With the study of doping limits (r²SCAN, against HSE06's band edges), we obtain for Ba$_{2}$MgO$_{6}$Se (space group Fm-3m) a lowest Fermi level attainable by p-type doping, referenced to the VBM of 0.96 eV and an n-type Fermi-level limit below E$_{C}$ of 0.67 eV. With the study of doping limits (r²SCAN, against HSE06's band edges), we obtain for barium zinc oxide (space group Cmcm) a lowest Fermi level attainable by p-type doping, referenced to the VBM of 0.31 eV and an n-type Fermi-level limit below E$_{C}$ of 0.43 eV.